Calculated properties

r²SCAN run on amorphous InGaZnO4 cooled from the melt at 3 K/ps, Zn atom (bonded to 4 O; 1.87 Å from the defect) at an O vacancy (charge +2; the missing O was bonded to 2 Ga and 1 Zn; nearest metals Ga at 1.9 Å, Zn at 1.9 Å, Ga at 2.0 Å, Zn at 3.2 Å and Zn at 3.3 Å) (remark: not checked against measurements; a learned potential made the glass; without the cell's charged background, about 0.2 eV higher per unit of positive charge; with the core hole its sign may differ) finished: initial-state Zn 1s core-level shift (CLS) from the mean Zn binding energy in the defect-free film = -0.18 eV, initial-state ΔBE(Zn 1s) vs. the same atom without the defect = -0.34 eV
r²SCAN run on amorphous In-Ga-Zn oxide (In:Ga:Zn = 1:1:4), Zn atom (with a share of the trapped electrons; neighbours O at 1.99, 1.99 and 2.17 Å; nearest metal Ga at 2.51 Å; 1.54 Å from the defect) at an O vacancy (charge 0; the missing O was bonded to 1 Ga and 2 Zn; nearest metals Zn at 1.5 Å, Ga at 1.6 Å, Zn at 1.8 Å, Zn at 3.4 Å and In at 3.6 Å) (remark: not checked against measurements; a learned potential made the glass; with the core hole its sign may differ) finished: initial-state Zn 1s core-level shift (CLS) from the mean Zn binding energy in the defect-free film = 0.86 eV, initial-state ΔBE(Zn 1s) vs. the same atom without the defect = 1.16 eV
r²SCAN run on amorphous In-Ga-Zn oxide (In:Ga:Zn = 4:1:1), Zn atom (bonded to 4 O; 3.74 Å from the defect) at an O vacancy (charge 0; the missing O was bonded to 2 In, 1 Ga and 1 Zn; nearest metals Ga at 1.3 Å, In at 2.0 Å, In at 2.4 Å, Zn at 2.5 Å and In at 3.5 Å) (remark: not checked against measurements; a learned potential made the glass; with the core hole its sign may differ) finished: initial-state Zn 1s core-level shift (CLS) from the mean Zn binding energy in the defect-free film = 0.24 eV, initial-state ΔBE(Zn 1s) vs. the same atom without the defect = 0.04 eV
r²SCAN run on amorphous mixed oxide of indium, gallium and zinc in the atomic proportions 1:1:2, Zn atom (bonded to 4 O; 2.48 Å from the defect) at interstitial H (charge -1; as a hydroxyl; nearest metals Ga at 2.3 Å, Zn at 2.4 Å, Zn at 2.5 Å, Zn at 2.5 Å and In at 3.1 Å) (remark: not checked against measurements; a learned potential made the glass; it may ionize in a larger cell; metals trap two of the electrons, and in HSE06 such forms are almost never as stable as charge +1; without the cell's charged background, about 0.2 eV higher per unit of positive charge; with the core hole its sign may differ) finished: initial-state Zn 1s core-level shift (CLS) from the mean Zn binding energy in the defect-free film = 0.02 eV, initial-state ΔBE(Zn 1s) vs. the same atom without the defect = 0.55 eV
r²SCAN run on amorphous mixed oxide of indium, gallium and zinc in the atomic proportions 1:3:6, Zn atom (bonded to 4 O; 3.15 Å from the defect) at an O vacancy holding one H (charge -1; as H on metal; the missing O was bonded to 1 In and 2 Zn; nearest metals Zn at 1.8 Å, In at 2.1 Å, Zn at 2.8 Å, Zn at 2.8 Å and Zn at 3.0 Å) (remark: not checked against measurements; a learned potential made the glass; it may ionize in a larger cell; metals trap two of the electrons, and in HSE06 such forms are almost never as stable as charge +1; without the cell's charged background, about 0.2 eV higher per unit of positive charge; with the core hole its sign may differ) finished: initial-state Zn 1s core-level shift (CLS) from the mean Zn binding energy in the defect-free film = 0.14 eV, initial-state ΔBE(Zn 1s) vs. the same atom without the defect = -0.04 eV
r²SCAN run on amorphous In-Ga-Zn oxide (In:Ga:Zn = 3:1:2), Zn atom (bonded to 5 O; 3.74 Å from the defect) at an O vacancy (charge 0; the missing O was bonded to 3 In; nearest metals In at 1.8 Å, In at 1.8 Å, In at 2.1 Å, Ga at 3.6 Å and Zn at 3.7 Å) (remark: not checked against measurements; a learned potential made the glass; with the core hole its sign may differ) finished: initial-state Zn 1s core-level shift (CLS) from the mean Zn binding energy in the defect-free film = -0.49 eV, initial-state ΔBE(Zn 1s) vs. the same atom without the defect = -0.06 eV
r²SCAN run on amorphous InZnO_x (In/Zn = 1/5), Zn atom (neighbours O at 1.99, 2.00 and 2.04 Å; H at 1.66 Å; nearest metal Zn at 2.97 Å; 1.66 Å from the defect) at interstitial H (charge -1; as H on metal; nearest metals Zn at 1.7 Å, Zn at 1.7 Å, In at 2.7 Å, In at 3.0 Å and Zn at 3.0 Å) (remark: not checked against measurements; a learned potential made the glass; usually not the lowest form at this charge; without the cell's charged background, about 0.2 eV higher per unit of positive charge; with the core hole its sign may differ) finished: initial-state Zn 1s core-level shift (CLS) from the mean Zn binding energy in the defect-free film = 0.53 eV, initial-state ΔBE(Zn 1s) vs. the same atom without the defect = 0.35 eV
r²SCAN run on amorphous In-Ga-Zn oxide (In:Ga:Zn = 3:1:1), Zn atom (bonded to 4 O; 2.85 Å from the defect) at interstitial H (charge +1; as a hydroxyl; nearest metals Ga at 2.4 Å, Zn at 2.7 Å, Zn at 2.8 Å, Zn at 2.9 Å and Ga at 3.0 Å) (remark: not checked against measurements; a learned potential made the glass; without the cell's charged background, about 0.2 eV higher per unit of positive charge; with the core hole its sign may differ) finished: initial-state Zn 1s core-level shift (CLS) from the mean Zn binding energy in the defect-free film = 0.42 eV, initial-state ΔBE(Zn 1s) vs. the same atom without the defect = 0.25 eV
r²SCAN run on amorphous mixed oxide of indium, gallium and zinc in the atomic proportions 4:2:3, Zn atom (bonded to 5 O; 3.65 Å from the defect) at interstitial H (charge -1; as a hydroxyl; nearest metals Zn at 2.3 Å, Ga at 2.3 Å, Zn at 2.6 Å, Zn at 2.7 Å and In at 2.7 Å) (remark: not checked against measurements; a learned potential made the glass; metals trap two of the electrons, and in HSE06 such forms are almost never as stable as charge +1; without the cell's charged background, about 0.2 eV higher per unit of positive charge; with the core hole its sign may differ) finished: initial-state Zn 1s core-level shift (CLS) from the mean Zn binding energy in the defect-free film = -0.22 eV, initial-state ΔBE(Zn 1s) vs. the same atom without the defect = -0.15 eV
r²SCAN run on amorphous InZnO_x (In/Zn = 1/3), Zn atom (bonded to 4 O; 3.46 Å from the defect) at an O vacancy (charge 0; the missing O was bonded to 2 In and 2 Zn; nearest metals Zn at 1.6 Å, In at 2.0 Å, Zn at 2.2 Å, In at 2.6 Å and Zn at 2.7 Å) (remark: not checked against measurements; a learned potential made the glass; it may ionize in a larger cell; with the core hole its sign may differ) finished: initial-state Zn 1s core-level shift (CLS) from the mean Zn binding energy in the defect-free film = -0.20 eV, initial-state ΔBE(Zn 1s) vs. the same atom without the defect = 0.01 eV